Computed values

Calculations on Ca2PbMgTe4 (P2/m, no. 10) with r2SCAN+rVV10 yield an effective mass m_n* for electrons 3° away from the a axis of 0.24 m₀, a m_e* along b of 0.40 m₀ and an electron m* at 3° relative to the a–b plane normal of 0.61 m₀.

Calculations on Ti(H2PO4)(PO4) (titanium phosphate dihydrogen phosphate) (P2_1/c, no. 14) with r2SCAN+rVV10 yield an average volume of titanium atoms by Bader partitioning of 6.7 Å3, an average volume of hydrogen atoms by Bader partitioning of 1.8 Å3, an average volume of phosphorus atoms by Bader partitioning of 2.8 Å3 and an average volume of oxygen atoms by Bader partitioning of 15.9 Å3.

With r2SCAN, we obtain for LaYGa2Al2 (P-3m1, no. 164) an average volume per atom of 23 Å3/atom.

Calculations on BaSr2Pd9 (R-3m) with r2SCAN yield a perceptual lightness L* of 79, a redness (a*) of -3, a CIE 1976 b* coordinate of 5 and a metric chroma C*_ab of 6.

With r2SCAN+rVV10, we obtain for C20H17ClN2O4 (P1, no. 1) a conduction-band effective mass at 7° from [11−1] of 8.3 m₀ and a conduction-band effective mass at 13° from [111] of 40 m₀.

Calculations on La4ZrN5 (I4) with r2SCAN (remark: metallic, and in good metals electrons carry most of the heat) yield a Pugh's ratio B/G of 1.82, a longitudinal sound velocity v_L of 5.65 km/s, a shear-wave speed c_s of 3.18 km/s, a Debye sound velocity v_D of 3.54 km/s, a Debye temp. of 408 K and a κ_L,min of 1.0 W/(m K).

With r2SCAN, we obtain for Ba2Sr2Cu (P4/mmm, no. 123) a Ba 5d partial density of states at the Fermi level per eV per Ba atom of 1.23, a Sr 4d partial density of states at the Fermi level per eV per Sr atom of 0.61 and a Cu 3d partial density of states at the Fermi level per eV per Cu atom of 0.033.

Calculations on La3Pd2Al7 (R-3m, no. 166) with r2SCAN yield an interband contribution to ε_2 at 3 eV of 13 and an interband contribution to ε_2 at 5 eV of 8.7.

With r2SCAN+rVV10, we obtain for CdZnMnTe3 (Imm2, no. 44) a valence-band separation E_v1 − E_v2 within the VBM spin channel of 0.00 eV.

Calculations on AgTiSnS4 (Imma, no. 74) with HSE06 yield a calculated bandgap of 0.9 eV.

With r2SCAN, we obtain for Sc2Cu6Al (P-3m1, no. 164) an average volume per atom of 14 Å3/atom.

Calculations on Y2CuO4 (I4/mmm, no. 139) with r2SCAN yield a valence-band separation E_v1 − E_v2 within the VBM spin channel of 0.77 eV.

With r2SCAN, we obtain for Na2Y2B2TeO10 (P2_1/c, no. 14) an energy spacing of the two uppermost valence bands of 0.00 eV.

Calculations on AlTa6C3S6 (C2/m) with r2SCAN yield an average volume per atom of 15 Å3/atom.

Calculations on Ni7Pd (P-6m2, no. 187) with r2SCAN yield an interband contribution to ε_2 at 3 eV of 11 and an interband contribution to ε_2 at 5 eV of 5.2.

With r2SCAN, we obtain for Ta5Nb4 (Fmmm, no. 69) a single-crystal elastic constant C11 of 257 GPa, a single-crystal elastic constant C12 of 153 GPa, a single-crystal elastic constant C13 of 164 GPa, a single-crystal elastic constant C22 of 272 GPa, a single-crystal elastic constant C23 of 151 GPa and a single-crystal elastic constant C33 of 257 GPa.

Calculations on Zr6TiNb (I4/mmm, no. 139) with r2SCAN yield a bulk modulus of 88 GPa.

Calculations on Rb4NaCd3F12 (Im-3m, no. 229) with r2SCAN yield a density of states at the Fermi energy of 0.31 per eV per atom.

Calculations on AgAlSeS (Cc, no. 9) with HSE06 yield a calculated minimum direct band gap of 2.69 eV and a calculated energy gap including spin-orbit interaction of 2.67 eV.

Calculations on La6Pt3Te (P2_1/m, no. 11) with r2SCAN yield a plasma frequency ω_p of 1.56 eV, a r.m.s. Fermi speed of 1.79 ×10⁵ m/s, a bulk resistivity × electron mean free path of 39.4 ×10⁻¹⁶ Ω m², a minimum plasma frequency of 1.18 eV, a ħω_p (max) of 1.80 eV and a best-axis ρλ of 30.9 ×10⁻¹⁶ Ω m².

Calculations on FrKHfO3 (Cmcm, no. 63) with r2SCAN shifted to the HSE06 gap yield a refractive index for 589 nm light polarised parallel to the a-axis of 1.79, a refractive index at 589 nm for light polarized along b of 1.86 and a refractive index for 589 nm light polarised parallel to the c-axis of 1.84.

Calculations on Nb5Pd4As4 (I4/m, no. 87) with r2SCAN yield a real part of the dielectric constant at a wavelength of 633 nm of 4.3 and an imaginary dielectric function ε_2(633 nm) of 20.

Calculations on HfAu6Zn5 (P2/m, no. 10) with r2SCAN yield a plasma frequency ω_p of 5.48 eV, a r.m.s. Fermi speed of 8.54 ×10⁵ m/s, a bulk resistivity × electron mean free path of 14.7 ×10⁻¹⁶ Ω m², a minimum plasma frequency of 4.29 eV, a ħω_p (max) of 6.03 eV and a best-axis ρλ of 12.0 ×10⁻¹⁶ Ω m².

With r2SCAN+rVV10, we obtain for Ba2AgAu3Sb4 (P-4m2, no. 115) a density ρ of 9.17 g/cm^3.

With r2SCAN+rVV10, we obtain for C2H8Li2N10O3 (P-1, no. 2) a 1s-projected electron count per H site in the occupied bands of 0.4 and a centre of gravity of the occupied H 1s states with respect to the top of the valence band of -7.61 eV.

With HSE06, we obtain for CsEuF3 (Pm-3m) a calculated minimum direct band gap of 1.79 eV.

Calculations on LaZnSi2 (I41/amd) with r2SCAN yield a shortest Si–Si distance of 2.33 Å, a minimum Zn–Si interatomic distance of 2.62 Å and a minimum La–Si interatomic distance of 3.17 Å.

With r2SCAN, we obtain for FeSi64 (P-43m, no. 215) a mean Bader effective charge Q_B of Fe of 0.23 e and a mean Bader effective charge Q_B of Si of 0.00 e.

With r2SCAN, we obtain for Mg6PdCd2 (P-62m, no. 189) an average volume per atom of 20 Å3/atom.

Calculations on C5H5Cl2Ru (C2/c, no. 15) with r2SCAN+rVV10 yield a 4d-projected electron count per Ru site in the occupied bands of 6.7, a centre of gravity of the occupied Ru 4d states with respect to the top of the valence band of -1.96 eV, a 2p-projected electron count per C site in the occupied bands of 3.0, a 1s-projected electron count per H site in the occupied bands of 0.7, a centre of gravity of the occupied H 1s states with respect to the top of the valence band of -6.89 eV and a 3p-projected electron count per Cl site in the occupied bands of 5.4.

Calculations on NaAg2CeBr6 (R3) with r2SCAN+U shifted to the HSE06 gap yield a photon energy hν at the 1 per micron onset of direct absorption of 3.66 eV, a calculated excess of the optical onset over the energy gap of 0.12 eV, a photon energy hν at the 10 per micron onset of direct absorption of 5.12 eV, a direct contribution to the absorption coefficient at 589 nm of 0.00 per μm and an ideal PCE at 0.5 μm absorber thickness (direct transitions only) of 0.5 %.

Calculations on Er2Os3Ga10 (P4/mbm) with r2SCAN yield a modulus of elasticity in shear of 87.1 GPa, a tensile modulus of 217 GPa, a Poisson's ratio σ of 0.25, a density ρ of 10.8 g/cm^3, a bulk modulus of elasticity of 143 GPa and a universal anisotropy index A^U of 0.21.